Task: estimate the HSE06 result for an As interstitial defect (As_i) in tetragonal perovskite BaTiO3 (remark: the perfect host is probably unstable at 0 K; a lower state may be missing; the host's gap is unsure; this method missed its lab check).
Answer: trap depth Ec − Et (+3/-1) 0.33 eV

Task: estimate the r2SCAN result for amorphous gallium zinc oxide (5:1 Ga:Zn) with one O replaced by F (mean across sites) (remark: a learned potential made the glass; not checked against measurements).
Answer: trap depth Ec − Et (+1/-1) -0.31 eV

Q: What does DD-PBE0 give for interstitial O in amorphous In-Ga-Zn oxide (In:Ga:Zn = 5:1:6) (at a site where it rests at charge 0 as a peroxide ion, with O bonded to Zn at 1.97 Å, Zn at 1.99 Å, and O bonded to In at 2.15 Å, In at 2.24 Å) (remark: a learned potential made the glass; not checked against measurements, and a related check on crystals missed; a single hole may be bound too weakly; one site in one model; a lower form of another sort isn't counted)?
A: The trap depth Ec − Et (0/-1) is 0.21 eV.

Task: estimate the DD-PBE0 result for H at an interstitial site of a-InGaSnZnO (In:Ga:Sn:Zn = 2:1:1:2) (145-atom model no. 2) (remark: a learned potential made the glass; not checked against measurements).
Answer: charge transition level ε(+1/-1) below the CBM using the lowest-energy site of each charge state (-1 state restricted to the hydride) -0.91 eV and EC − ε(+1/-1) with each charge state at its lowest-energy site -0.44 eV

Q: What does DD-PBE0 give for F on O's site in amorphous In-Ga oxide (In:Ga = 1:1) (at an O site originally bonded to Ga at 1.84 Å, Ga at 1.84 Å, In at 2.18 Å) (remark: a learned potential made the glass; not checked against measurements; one site in one model; one of its charges may have a lower form; includes a lasting rearrangement of the glass)?
A: The trap depth Ec − Et (+1/-1) is -0.31 eV.

Q: What does DD-RSH-CAM give for Pt on the Si site (Pt_Si) in GeSi3 in P-4m2 (ordered alloy, 4-fold Si-coordinated 1c site, mean host bond length 2.36 Å) (remark: spin-orbit coupling matters here, and is left out; less sure for a partly filled d or f shell; this method missed its lab check)?
A: The trap depth Ec − Et (0/-1) is 0.18 eV.

Q: What does r2SCAN give for amorphous indium tungsten oxide (In:W = 14:1 in atomic ratio) with interstitial hydrogen (156-atom model no. 3) (remark: a learned potential made the glass; not checked against measurements; the RPA puts such levels lower in energy)?
A: The charge transition level ε(+1/-1) below the CBM using the lowest-energy site of each charge state (-1 state restricted to the hydride) is -1.39 eV.

Q: What does HSE06 give for a Zn interstitial defect (Zn_i) in 2H-MoS2 in P63/mmc (remark: a lower state may be missing; this method missed its lab check)?
A: The trap depth Ec − Et (+2/+1) is 0.78 eV and the trap depth Ec − Et (+1/0) is 0.46 eV.

Q: What does HSE06 give for one F atom replacing one O atom in a-InGaZnO4 at a reduced density of 4.75 g/cm³ (host O site with Ga/Zn/In/In neighbours originally at 1.88/2.01/2.26/2.45 Å) (remark: a learned potential made the glass; not checked against measurements; one site in one model; one of its charges may have a lower form; includes a lasting rearrangement of the glass)?
A: The trap depth Ec − Et (+1/-1) is -0.19 eV.

Task: estimate the HSE06 result for P on the Pb site (P_Pb) in tetragonal PbTiO3 in P4mm (remark: the host's gap is unsure; this method missed its lab check).
Answer: trap depth Ec − Et (+1/0) 0.35 eV

Q: What does HSE06 (relaxed in HSE06) give for molecular O2 at an interstitial site in a-In-Ga-O (In:Ga atomic ratio 1:5) (next to a void, where at charge 0 it settles as molecular O2 in the triplet state, both O atoms lacking bonds to metal cations) (remark: a learned potential made the glass; not checked against measurements, and a related check on crystals missed; one site in one model)?
A: The trap depth Ec − Et (0/-1) is 0.52 eV and the trap depth Ec − Et (-1/-2) is 0.97 eV.

Task: estimate the HSE06 result for Cl on the N site (Cl_N) in scandium aluminum nitride ScAl7N8 in Cm (chemically ordered alloy, 2a site, 4 Al neighbors, mean bond length 1.94 Å) (remark: not converged with the cell's size; the host's gap may be too narrow).
Answer: trap depth Ec − Et (0/-1) 0.12 eV

Q: What does DD-PBE0 give for N on O's site in amorphous In-Ga-Zn oxide (In:Ga:Zn = 1:1:4) (at an O site originally bonded to Ga at 1.83 Å, Zn at 1.98 Å, In at 2.05 Å) (remark: a learned potential made the glass; not checked against measurements, and a related check on crystals missed; one site in one model; includes a lasting rearrangement of the glass)?
A: The trap depth Ec − Et (+1/-1) is 0.68 eV.

Q: What does HSE06 (relaxed in HSE06) give for self-trapped holes (a peroxide at charge +2) in amorphous Ga-Zn oxide (Ga:Zn = 2:1) (on atoms within a few Å of an O site at the top of the valence band, originally bonded to Ga at 1.82 Å, Zn at 1.85 Å, Zn at 1.91 Å) (remark: a learned potential made the glass; not checked against measurements, and a related check on crystals missed; one site in one model)?
A: The trap depth Ec − Et (+2/0) is 2.37 eV, the trap depth Ec − Et (+2/+1) is 2.02 eV, the trap depth Ec − Et (+1/0) is 2.73 eV, the trap level Et − Ev (+2/0) is 0.86 eV, the trap level Et − Ev (+2/+1) is 1.22 eV and the trap level Et − Ev (+1/0) is 0.50 eV.

Task: estimate the DD-PBE0 result for O-site vacancy in 1:1 Ga:Sn amorphous oxide (cation atomic ratio) (mean across sites) (remark: a learned potential made the glass; not checked against measurements; some of its traps are shallow in r2SCAN, and may ionise in a larger cell; at some sites another trap is over 1 eV lower).
Answer: trap depth Ec − Et (+2/0) 0.34 eV, +2/0 defect level depth below the conduction band edge (positive = below EC), after any hop to a lower-energy site in each charge state 0.25 eV and Ec − Et(+2/0), both charges kept at one site 0.57 eV

Task: estimate the r2SCAN result for interstitial O in amorphous In-Ga-Zn oxide (In:Ga:Zn = 3:1:2) (at a site where it rests at charge 0 as a peroxide ion, with O bonded to Zn at 1.99 Å, In at 2.29 Å, In at 2.36 Å, and O bonded to In at 2.15 Å, In at 2.48 Å) (remark: a learned potential made the glass; not checked against measurements, and a related check on crystals missed; the RPA puts such levels lower in energy; one site in one model).
Answer: trap depth Ec − Et (0/-2) 0.64 eV